Calculated properties

* SrSn(AsO4)2 in C2/m: DFT (r2SCAN) electron mass (along b) 0.37 m_e, electron mass (at 6° from the normal to the bc plane) 0.50 m_e, electron mass (at 6° from c) 0.57 m_e
* tetragonal InRb4AsCl12 in P4/mmm, no. 123: r²SCAN+rVV10 electron mass (in the ab plane) 1.1 m_e, electron mass (along c) 1.3 m_e
* Tutton salt Rb$_2$Zn(SO$_4$)$_2$·6H$_2$O: DFT (r2SCAN) electron mass (at 6° from c) 0.50 m_e, electron mass (at 6° from the normal to the bc plane) 0.52 m_e, electron mass (along b) 0.53 m_e
* rhombohedral BaHg(SeO$_4$)$_2$ in #148: DFT (r2SCAN) electron mass (in the ab plane) 0.48 m_e, electron mass (along c) 0.59 m_e
* rhombohedral Mg$_2$CoNpO$_6$ in #146: r²SCAN+U electron mass (in the ab plane) 4.0 m_e, electron mass (along c) 4.9 m_e
* monoclinic CaSbF$_5$ in #14: DFT (r2SCAN) electron mass (at 6° from the normal to the bc plane) 0.73 m_e, electron mass (at 6° from c) 1.1 m_e, electron mass (along b) 1.2 m_e
* orthorhombic Li$_2$ZnRhF$_8$ in #65: DFT (r2SCAN) electron mass (along a) 18 m_e, electron mass (along b) 34 m_e
* monoclinic C$_{16}$H$_{14}$CdN$_6$ in #14: r²SCAN+rVV10 electron mass (along c) 3.6 m_e, electron mass (along b) 8.0 m_e
* C15H11N3O4S in P21: r²SCAN+rVV10 electron mass (at 5° from [10−1]) 1.7 m_e, electron mass (at 24° from [101]) 3.2 m_e
* CrVO4 in C2/m: r²SCAN+U electron mass (along b) 1.1 m_e, electron mass (at 26° from [101]) 5.2 m_e, electron mass (at 9° from [10−1]) 34 m_e
* BiGaTe in Cm: r²SCAN+rVV10 electron mass (at 10° from [101]) 0.23 m_e, electron mass (along b) 0.42 m_e, electron mass (at 21° from c) 0.49 m_e
* monoclinic Tl$_2$PaSb$_2$Se$_6$ in #12: r²SCAN+rVV10 electron mass (at 14° from [10−1]) 0.34 m_e, electron mass (along b) 0.91 m_e, electron mass (at 7° from [101]) 1.3 m_e
* TlSrTiCl6 in Cc: r²SCAN+U+rVV10 electron mass (along a) 4.9 m_e, electron mass (along b) 33 m_e
* tetragonal Fr$_3$VOF$_5$ in #107: r²SCAN+U electron mass (in the ab plane) 6.0 m_e, electron mass (along c) 5.4 m_e
* hexagonal NH$_4$In(C$_2$O$_4$)$_2$·2H$_2$O in #180: r²SCAN+rVV10 electron mass (in the ab plane) 11 m_e, electron mass (along c) 11 m_e
* triclinic C$_{26}$H$_{42}$Si$_2$ in #2: r²SCAN+rVV10 electron mass (at 22° from the normal to the bc plane) 6.2 m_e, electron mass (at 25° from [1−1−1]) 18 m_e, electron mass (at 21° from [01−1]) 34 m_e
* monoclinic K$_5$BiO$_5$ in #5: DFT (r2SCAN) electron mass (at 13° from the normal to the ab plane) 0.50 m_e, electron mass (at 13° from a) 0.60 m_e, electron mass (along b) 0.61 m_e
* monoclinic C$_{15}$H$_{14}$BrN$_3$O$_4$ in #4: r²SCAN+rVV10 electron mass (along b) 7.3 m_e
* trigonal LiZnVF$_6$ in #150: r²SCAN+U electron mass (along c) 42 m_e
* monoclinic EuGa$_3$(BO$_3$)$_4$ in #5: DFT (r2SCAN) electron mass (along a) 14 m_e, electron mass (along b) 22 m_e, electron mass (normal to the ab plane) 47 m_e
* triclinic C$_{25}$H$_{25}$BrO$_5$ in #1: r²SCAN+rVV10 electron mass (at 10° from b) 28 m_e
* AgCu3F7 in P-1: DFT (r2SCAN) electron mass (at 12° from a) 5.0 m_e, electron mass (at 18° from [1−1−1]) 9.5 m_e, electron mass (at 23° from [11−1]) 22 m_e
* rhombohedral CdInPSe in #160: r²SCAN+rVV10 electron mass (in the ab plane) 0.085 m_e, electron mass (along c) 0.094 m_e
* triclinic C$_{13}$H$_{11}$NSSe in #2: r²SCAN+rVV10 electron mass (at 3° from [1−11]) 3.5 m_e, electron mass (at 14° from b) 23 m_e